r²SCAN gives Y2Ni3IrGa4 (P-4m2) a G of 41.9 GPa, a Young's modulus E of 114 GPa, a lateral contraction ratio ν of 0.36, a theoretical density of 8.37 g/cm³, a bulk modulus −V(∂P/∂V) of 131 GPa and a Ranganathan–Ostoja-Starzewski anisotropy index of 0.45. r²SCAN predicts that Ba4SrIn5Sn (P-6m2) has a G of 16.8 GPa, a Young's modulus E of 42.6 GPa, a lateral contraction ratio ν of 0.27, a theoretical density of 5.66 g/cm³, a bulk modulus −V(∂P/∂V) of 30.7 GPa and a Ranganathan–Ostoja-Starzewski anisotropy index of 0.13. r²SCAN predicts that Sc4AgZnGa2 (R-3m) has a G of 48.2 GPa, a Young's modulus E of 122 GPa, a lateral contraction ratio ν of 0.26, a theoretical density of 5.39 g/cm³, a bulk modulus −V(∂P/∂V) of 86.3 GPa and a Ranganathan–Ostoja-Starzewski anisotropy index of 1.1. r²SCAN gives the Y-Mg-Au-Zn compound YMg2Au2Zn2 (R-3m) a G of 29.6 GPa, a Young's modulus E of 78.9 GPa, a lateral contraction ratio ν of 0.33, a theoretical density of 8.03 g/cm³, a bulk modulus −V(∂P/∂V) of 73.0 GPa and a Ranganathan–Ostoja-Starzewski anisotropy index of 0.37. r²SCAN gives baddeleyite-type ScOF a G of 69.1 GPa, a Young's modulus E of 181 GPa, a lateral contraction ratio ν of 0.31, a theoretical density of 3.87 g/cm³, a bulk modulus −V(∂P/∂V) of 154 GPa and a Ranganathan–Ostoja-Starzewski anisotropy index of 0.88. r²SCAN predicts that the Nb-Mo compound Nb6Mo (C2/m) has a G of 27.9 GPa, a Young's modulus E of 79.8 GPa, a lateral contraction ratio ν of 0.43, a theoretical density of 8.79 g/cm³, a bulk modulus −V(∂P/∂V) of 185 GPa and a Ranganathan–Ostoja-Starzewski anisotropy index of 3.9. r²SCAN predicts that the La-Y-Cu compound La2YCu6 (P6/mmm) has a G of 19.2 GPa, a Young's modulus E of 53.1 GPa, a lateral contraction ratio ν of 0.38, a theoretical density of 6.98 g/cm³, a bulk modulus −V(∂P/∂V) of 73.2 GPa and a Ranganathan–Ostoja-Starzewski anisotropy index of 0.28. r²SCAN gives Y3GeOS (P21/m) a G of 46.0 GPa, a Young's modulus E of 114 GPa, a lateral contraction ratio ν of 0.24, a theoretical density of 4.76 g/cm³, a bulk modulus −V(∂P/∂V) of 71.2 GPa and a Ranganathan–Ostoja-Starzewski anisotropy index of 0.40. r²SCAN predicts that the In-Sn compound InSn3 (I4/mmm) has a G of 8.7 GPa, a Young's modulus E of 24.7 GPa, a lateral contraction ratio ν of 0.42, a theoretical density of 7.23 g/cm³, a bulk modulus −V(∂P/∂V) of 48.0 GPa and a Ranganathan–Ostoja-Starzewski anisotropy index of 1.5. r2SCAN+rVV10 predicts that PdRh2Te6 (palladium rhodium telluride) (C2/m) has a G of 33.6 GPa, a Young's modulus E of 88.6 GPa, a lateral contraction ratio ν of 0.32, a theoretical density of 8.15 g/cm³, a bulk modulus −V(∂P/∂V) of 77.0 GPa and a Ranganathan–Ostoja-Starzewski anisotropy index of 0.69. r2SCAN+rVV10 gives ScZrTe4 (P2/m) a G of 14.8 GPa, a Young's modulus E of 38.2 GPa, a lateral contraction ratio ν of 0.29, a theoretical density of 5.86 g/cm³, a bulk modulus −V(∂P/∂V) of 29.2 GPa and a Ranganathan–Ostoja-Starzewski anisotropy index of 1.2. r²SCAN predicts that Ca2La3Pd2 (C2/m) has a G of 16.3 GPa, a Young's modulus E of 41.8 GPa, a lateral contraction ratio ν of 0.29, a theoretical density of 5.28 g/cm³, a bulk modulus −V(∂P/∂V) of 31.5 GPa and a Ranganathan–Ostoja-Starzewski anisotropy index of 0.46. r²SCAN gives Mg3Ni6Si2 (magnesium nickel silicide) (Im-3m) a G of 74.9 GPa, a Young's modulus E of 184 GPa, a lateral contraction ratio ν of 0.23, a theoretical density of 5.45 g/cm³, a bulk modulus −V(∂P/∂V) of 112 GPa and a Ranganathan–Ostoja-Starzewski anisotropy index of 0.46. r²SCAN predicts that Ti6SiC4 (Cmcm) has a G of 149 GPa, a Young's modulus E of 359 GPa, a lateral contraction ratio ν of 0.21, a theoretical density of 4.66 g/cm³, a bulk modulus −V(∂P/∂V) of 205 GPa and a Ranganathan–Ostoja-Starzewski anisotropy index of 0.11. r²SCAN gives CoNi3Si8 (Pm-3m) a G of 85.6 GPa, a Young's modulus E of 221 GPa, a lateral contraction ratio ν of 0.29, a theoretical density of 4.98 g/cm³, a bulk modulus −V(∂P/∂V) of 177 GPa and a Ranganathan–Ostoja-Starzewski anisotropy index of 0.86. r²SCAN predicts that Y6Ag5Sn (Immm) has a G of 28.2 GPa, a Young's modulus E of 74.7 GPa, a lateral contraction ratio ν of 0.32, a theoretical density of 6.76 g/cm³, a bulk modulus −V(∂P/∂V) of 70.8 GPa and a Ranganathan–Ostoja-Starzewski anisotropy index of 0.45. r²SCAN predicts that the Eu-Ga compound EuGa2 (P6/mmm) has a G of 41.7 GPa, a Young's modulus E of 98.7 GPa, a lateral contraction ratio ν of 0.18, a theoretical density of 6.79 g/cm³, a bulk modulus −V(∂P/∂V) of 48.5 GPa and a Ranganathan–Ostoja-Starzewski anisotropy index of 0.46. r2SCAN+rVV10 predicts that La4As2N2Se (C2/m) has a G of 28.0 GPa, a Young's modulus E of 69.8 GPa, a lateral contraction ratio ν of 0.24, a theoretical density of 5.48 g/cm³, a bulk modulus −V(∂P/∂V) of 41.9 GPa and a Ranganathan–Ostoja-Starzewski anisotropy index of 0.90. r²SCAN predicts that the Ca-Mg-Ag compound CaMg9Ag3 (C2/m) has a G of 22.3 GPa, a Young's modulus E of 57.9 GPa, a lateral contraction ratio ν of 0.30, a theoretical density of 3.43 g/cm³, a bulk modulus −V(∂P/∂V) of 47.7 GPa and a Ranganathan–Ostoja-Starzewski anisotropy index of 0.72. r²SCAN gives Sc3FeB7 (scandium iron boride) (Cmcm) a G of 194 GPa, a Young's modulus E of 440 GPa, a lateral contraction ratio ν of 0.13, a theoretical density of 4.15 g/cm³, a bulk modulus −V(∂P/∂V) of 200 GPa and a Ranganathan–Ostoja-Starzewski anisotropy index of 0.05. r²SCAN predicts that the Sm-Pt-Sn compound SmPtSn (P-62m) has a G of 56.2 GPa, a Young's modulus E of 145 GPa, a lateral contraction ratio ν of 0.29, a theoretical density of 11.5 g/cm³, a bulk modulus −V(∂P/∂V) of 115 GPa and a Ranganathan–Ostoja-Starzewski anisotropy index of 0.13. r²SCAN gives Y3AgSnS7 (yttrium silver tin sulfide) (P63) a G of 25.5 GPa, a Young's modulus E of 66.7 GPa, a lateral contraction ratio ν of 0.31, a theoretical density of 4.59 g/cm³, a bulk modulus −V(∂P/∂V) of 57.9 GPa and a Ranganathan–Ostoja-Starzewski anisotropy index of 0.39. r²SCAN predicts that RuPSe (P21/c) has a G of 113 GPa, a Young's modulus E of 276 GPa, a lateral contraction ratio ν of 0.22, a theoretical density of 7.12 g/cm³, a bulk modulus −V(∂P/∂V) of 163 GPa and a Ranganathan–Ostoja-Starzewski anisotropy index of 0.37. Experimentally, it has a density of 7.14 g/cm³ (arsenopyrite type, 298 K, X-ray density). r2SCAN+U predicts that MnSO4 (Cmcm) has a G of 36.9 GPa, a Young's modulus E of 93.7 GPa, a lateral contraction ratio ν of 0.27, a theoretical density of 3.44 g/cm³, a bulk modulus −V(∂P/∂V) of 63.7 GPa and a Ranganathan–Ostoja-Starzewski anisotropy index of 0.49. As measured, MnSO4 (Cmcm) has a density of 3.46 g/cm³ (α, X-ray density, from lattice constants). r2SCAN+U gives Li5CrCl8 (Cmmm) a G of 16.5 GPa, a Young's modulus E of 40.8 GPa, a lateral contraction ratio ν of 0.24, a theoretical density of 2.31 g/cm³, a bulk modulus −V(∂P/∂V) of 25.7 GPa and a Ranganathan–Ostoja-Starzewski anisotropy index of 0.21. r²SCAN predicts that ScAgP2O7 (C2) has a G of 48.5 GPa, a Young's modulus E of 130 GPa, a lateral contraction ratio ν of 0.34, a theoretical density of 4.08 g/cm³, a bulk modulus −V(∂P/∂V) of 131 GPa and a Ranganathan–Ostoja-Starzewski anisotropy index of 1.6. r²SCAN predicts that the La-Mg-In compound LaMg6In4 (P-6m2) has a G of 17.6 GPa, a Young's modulus E of 46.9 GPa, a lateral contraction ratio ν of 0.33, a theoretical density of 4.56 g/cm³, a bulk modulus −V(∂P/∂V) of 46.5 GPa and a Ranganathan–Ostoja-Starzewski anisotropy index of 2.0. r²SCAN predicts that GdVB4 (gadolinium vanadium boride) (Pbam) has a G of 197 GPa, a Young's modulus E of 450 GPa, a lateral contraction ratio ν of 0.14, a theoretical density of 6.85 g/cm³, a bulk modulus −V(∂P/∂V) of 207 GPa and a Ranganathan–Ostoja-Starzewski anisotropy index of 0.21. r²SCAN gives Cu5O10P2 (P-1) a G of 41.5 GPa, a Young's modulus E of 105 GPa, a lateral contraction ratio ν of 0.27, a theoretical density of 4.63 g/cm³, a bulk modulus −V(∂P/∂V) of 56.6 GPa and a Ranganathan–Ostoja-Starzewski anisotropy index of 3.3. r²SCAN predicts that AlSrB3O7 (Cmme) has a G of 136 GPa, a Young's modulus E of 332 GPa, a lateral contraction ratio ν of 0.22, a theoretical density of 4.07 g/cm³, a bulk modulus −V(∂P/∂V) of 197 GPa and a Ranganathan–Ostoja-Starzewski anisotropy index of 0.15. r²SCAN predicts that the Nb-Pt-Al compound NbPt6Al (P4/mmm) has a G of 101 GPa, a Young's modulus E of 269 GPa, a lateral contraction ratio ν of 0.33, a theoretical density of 17.6 g/cm³, a bulk modulus −V(∂P/∂V) of 256 GPa and a Ranganathan–Ostoja-Starzewski anisotropy index of 0.33. r²SCAN gives Pt4CuAu (P4/mmm) a G of 49.2 GPa, a Young's modulus E of 138 GPa, a lateral contraction ratio ν of 0.40, a theoretical density of 19.2 g/cm³, a bulk modulus −V(∂P/∂V) of 227 GPa and a Ranganathan–Ostoja-Starzewski anisotropy index of 1.7.